First-principles data

At the r2SCAN shifted to the HSE06 gap level, SrRb2As2O7 (C2/c) shows a photon energy at which the direct absorption coefficient reaches 1 μm⁻¹ of 6.16 eV, a calculated blueshift of the absorption onset from the bandgap of 0.58 eV, a photon energy at which the direct absorption coefficient reaches 10 μm⁻¹ of 6.81 eV, a 589 nm absorption coefficient due to k-conserving transitions of 0.00 per μm and a photovoltaic efficiency limit of a 0.5 μm film from direct optical transitions of 0.0 %.
According to r2SCAN+rVV10 shifted to the HSE06 gap, TlKB2Cl8 (R-3) has a photon energy at which the direct absorption coefficient reaches 1 μm⁻¹ of 6.62 eV, a calculated blueshift of the absorption onset from the bandgap of 0.02 eV, a photon energy at which the direct absorption coefficient reaches 10 μm⁻¹ of 6.66 eV, a 589 nm absorption coefficient due to k-conserving transitions of 0.00 per μm and a photovoltaic efficiency limit of a 0.5 μm film from direct optical transitions of 0.0 %.
According to r2SCAN+U+rVV10 shifted to the HSE06 gap, C5H18N2O21Se6V3 (P1) has a photon energy at which the direct absorption coefficient reaches 1 μm⁻¹ of 5.15 eV, a calculated blueshift of the absorption onset from the bandgap of 1.27 eV, a photon energy at which the direct absorption coefficient reaches 10 μm⁻¹ of 6.14 eV, a 589 nm absorption coefficient due to k-conserving transitions of 0.00 per μm and a photovoltaic efficiency limit of a 0.5 μm film from direct optical transitions of 0.0 %.
According to r2SCAN+U+rVV10 shifted to the HSE06 gap, FeBaCl4 (I4122) has a photon energy at which the direct absorption coefficient reaches 1 μm⁻¹ of 4.01 eV, a calculated blueshift of the absorption onset from the bandgap of 0.36 eV, a photon energy at which the direct absorption coefficient reaches 10 μm⁻¹ of 5.55 eV, a 589 nm absorption coefficient due to k-conserving transitions of 0.00 per μm and a photovoltaic efficiency limit of a 0.5 μm film from direct optical transitions of 0.0 %.
At the r2SCAN shifted to the HSE06 gap level, CaNb2O11P2 (C2/c) shows a photon energy at which the direct absorption coefficient reaches 1 μm⁻¹ of 4.37 eV, a calculated blueshift of the absorption onset from the bandgap of 0.23 eV, a photon energy at which the direct absorption coefficient reaches 10 μm⁻¹ of 4.55 eV, a 589 nm absorption coefficient due to k-conserving transitions of 0.00 per μm and a photovoltaic efficiency limit of a 0.5 μm film from direct optical transitions of 0.0 %.
According to r2SCAN+rVV10 shifted to the HSE06 gap, Rb4H2BrCl (P2/m) has a photon energy at which the direct absorption coefficient reaches 1 μm⁻¹ of 4.80 eV, a calculated blueshift of the absorption onset from the bandgap of 0.40 eV, a photon energy at which the direct absorption coefficient reaches 10 μm⁻¹ of 5.01 eV, a 589 nm absorption coefficient due to k-conserving transitions of 0.00 per μm and a photovoltaic efficiency limit of a 0.5 μm film from direct optical transitions of 0.0 %.
According to r2SCAN shifted to the HSE06 gap, Li3Pr2B3O9 (P21/c) (remark: 4f levels left out) has a photon energy at which the direct absorption coefficient reaches 1 μm⁻¹ of 6.64 eV, a calculated blueshift of the absorption onset from the bandgap of 0.22 eV, a photon energy at which the direct absorption coefficient reaches 10 μm⁻¹ of 7.47 eV, a 589 nm absorption coefficient due to k-conserving transitions of 0.00 per μm and a photovoltaic efficiency limit of a 0.5 μm film from direct optical transitions of 0.0 %.
At the r2SCAN+U shifted to the HSE06 gap level, SnFeMgLaO6 (Pc) shows a photon energy at which the direct absorption coefficient reaches 1 μm⁻¹ of 3.83 eV, a calculated blueshift of the absorption onset from the bandgap of 0.07 eV, a photon energy at which the direct absorption coefficient reaches 10 μm⁻¹ of 4.43 eV, a 589 nm absorption coefficient due to k-conserving transitions of 0.00 per μm and a photovoltaic efficiency limit of a 0.5 μm film from direct optical transitions of 0.2 %.